First-principles data

Compound & Space group & Case & Functional & Result \\
\hline
NiGdGe$_{3}$ & Cmmm & - & r²SCAN & maximum on-site magnetic moment 7.09 μB; saturation magnetic polarisation J$_{s}$ 0.00 T; magnitude of the spin polarisation P at the Fermi energy 0.0 %; energy advantage of parallel spin alignment over the best alternative arrangement -6 meV per magnetic atom \\
Ca3Pd4Si4 & I4/mmm & (001) surface & r²SCAN & vacuum work function 2.50 eV \\